Computed values

[r2SCAN+rVV10 with HSE06 band edges] zinc blende InP, point defect Bi(In) (remark: spin-orbit coupling matters here, and is left out): transition level above valence band (+1/0) = 0.76 eV, transition level below conduction band (+1/0) = 0.65 eV
[ωB97M-V//ωB97X-D3(BJ)] vapor-phase conversion of IrF6 to Ir((CH3)3CNH)F5 by protonolysis with (CH3)3CNH2 (byproduct HF) (remark: this method missed its lab check on activation energies; strong spin-orbit coupling is left out): activation enthalpy at 298 K (from separated reactants, doublet path) = 35.0 kJ/mol
[r2SCAN ΔSCF] TiN(001)/a-Al2O3/TiN(001) (+5.2 O/nm²), N atom (bonded to 6 Ti at 2.10 to 2.15 Å; 3.0 Å from the defect's centre; 2.2 Å into the electrode from the electrode's outer plane) at an N vacancy (4.3 Å into the electrode from the electrode's outer plane) in a stack (remark: atoms' shifts narrowly missed their lab check; one small model of the interface; the stack has a lower, rebuilt form): core-level N 1s binding energy (from the Fermi level, calibrated to one measured line) = 397.13 eV, core-level N 1s binding-energy shift (relative to the mean line inside the electrode without the defect) = -0.16 eV
[CCSD(T)//PBE0-D3(BJ)] gas-phase reaction AlH2Cl → AlHCl + H (remark: not checked against measurements): reaction enthalpy at 298 K = 352.9 kJ/mol
[ωB97M-V//ωB97X-D3(BJ)] gaseous Zr(NMe2)(OH)2, name: (dimethylamido)dihydroxozirconium: Zr 4d share of the orbital emptied by vertical ionization = 63 %, Zr 5s share of the orbital emptied by vertical ionization = 34 %, root-mean-square radius of the orbital emptied by vertical ionization = 1.7 Å
[r2SCAN+rVV10] benzaldehyde adsorbed on β-Si3N4(0001) with 6.0 F and 6.0 NH per nm², coverage 0.67 per nm², intact: deformation energy of the surface = 0.06 eV, deformation energy of the adsorbate = 0.03 eV, interaction energy of the deformed adsorbate and surface = -0.71 eV, nonlocal dispersion term of the adsorption energy = -0.30 eV
[r2SCAN+rVV10] O-terminated TiN(111) (1 ML of O on the sites of the next N layer, with H on one third of the O atoms), Cl atom (bonded to Ti of the surface) of reacted ClF3 (split into Cl (on Ti), 2 × F (on Ti) and HF (with H from the slab, with no bond to the surface)), θ = 1.08 nm⁻² (remark: an idealized termination; other products may be lower): bond length Cl-Ti (to the surface) = 2.24 Å, height above the adsorbate-free surface's top heavy atom = 2.5 Å
[rev-vdW-DF2] atomic I adsorbed on Al/Sc-terminated Al3Sc(111) precovered with 12.1 N per nm², 1.16 nm² cell (remark: the surface itself rearranges; the layer has a lower arrangement that the search missed; may include a further rebuilding of the surface): shortest bond from adsorbate I to surface Al = 2.75 Å, shortest bond from adsorbate I to surface Sc = 3.38 Å